DFT results

Al (aluminum), (111) surface, film 11.6 angstroms in thickness by DFT (LDA) -> γ_surf 1.00 J m-2; vs lab value: Al (fcc, Fm-3m): mean surface energy = 1.1 J/m²
cubic Cd4S3O (space group Pm-3m) by DFT-r2SCAN (remark: doubtful: the cell and its end members may not have kept one structure) -> CdO–CdS mixing energy (Fm-3m endmembers as reference) 137.3 meV per atom
trigonal ZrTe2 (zirconium ditelluride) (space group P-3m1) by PBE+D3(BJ) -> DOS near EF (about ±0.2 eV) 0.338 states/eV per atom, avg. Fermi velocity vF 5.424 10⁵ m/s
β-Ge3N4 (space group P63/m), (0001) surface, 4.6 Å film by DFT-PBEsol -> electron affinity (EA) 5.66 eV
rhombohedral Mg2AsCl (space group R3m), (11-20) surface, film 10.9 angstroms in thickness by DFT-PBEsol -> IP 4.54 eV
monoclinic Sb2Se2Te (space group Cm) by r²SCAN+D4 -> conduction-band effective mass 1.00 m0
orthorhombic Ag5Cl3IBr (space group Imm2) by PBE+D3(BJ) -> computed band gap Eg 0.68 eV
hexagonal Zr3Ti2Si3 (space group P63/mcm), W substituting for Ti, 1 out of 8 by rev-vdW-DF2 (remark: doubtful: it includes the strain energy of another functional's geometry) -> substitution energy 0.76 eV